Simulation summary

According to DFT-r2SCAN, the Ti_Hf-V_O associate in monoclinic HfO₂ (space group #14) (on O bonded to 3 Hf at 2.08 Å on average, magnetization 1 μB per cell at charge +1 and 2 μB per cell at charge 0) (remark: the spin is unsure; this method missed its lab check) has a transition level ε(0/+) measured from the VBM of 3.44 eV and a transition level ε(0/+) measured down from the CBM of 1.15 eV. According to DFT-HSE06, the point defect Coᵢ in zircon (ZrSiO₄) (remark: a lower state may be missing; less sure for a partly filled d or f shell; a charge may not be stable; the carriers may be the host's own; the host's gap may be too narrow; this method missed its lab check) has a transition level ε(2-/-) measured from the VBM of 6.09 eV, a transition level ε(2-/-) measured down from the CBM of 0.36 eV, a transition level ε(3-/2-) measured from the VBM of 6.46 eV and a transition level ε(3-/2-) measured down from the CBM of 0.00 eV. According to DD-r2SCAN, the point defect Mo_Al in 2H-AlN (μ_tot(q = +3) = 0 μB, μ_tot(q = +2) = 1 μB) has a transition level ε(2+/3+) measured from the VBM of 1.35 eV and a transition level ε(2+/3+) measured down from the CBM of 5.30 eV. According to DD-r2SCAN, the point defect Pt_Ge in argutite (GeO₂) (μ_tot(q = +1) = 1 μB, μ_tot(q = 0) = 0 μB) has a transition level ε(0/+) measured from the VBM of 0.93 eV and a transition level ε(0/+) measured down from the CBM of 4.07 eV. At the DD-r2SCAN level, the Si_Ga-V_Ga associate in hexagonal GaN (μ_tot(q = +1) = 1 μB, μ_tot(q = 0) = 2 μB) (remark: the spin is unsure; may be a broken-symmetry spin state) shows a transition level ε(0/+) measured from the VBM of 1.26 eV and a transition level ε(0/+) measured down from the CBM of 2.43 eV. At the DFT-HSE06 level, the point defect Bi_Mg in sellaite (MgF₂) (remark: spin-orbit coupling matters here, and is left out; the carriers may be the host's own; a charge may not be stable; the host's gap may be too narrow) shows a transition level ε(+/2+) measured from the VBM of 0.62 eV and a transition level ε(+/2+) measured down from the CBM of 8.85 eV. At the DFT-HSE06 level, Be on C's site next to interstitial H in C (space group Fd-3m) (in its lowest form at each charge) shows a transition level ε(-/0) measured from the VBM of 0.78 eV, a d(ET − EV)/dp, 0/-1 level of -2 meV/GPa and a d[EC − ε(0/-1)]/dP of 8 meV/GPa. At the DFT-HSE06 level, O-site N in amorphous In-Ga mixed oxide ([In]:[Ga] = 1:5) (substitution at O sites coordinated to 1 In and 2 Ga, mean of 6 sites) (remark: a learned potential made the glass; not checked against measurements, and a related check on crystals missed) shows a transition level ε(-/+) measured from the VBM of 1.84 eV.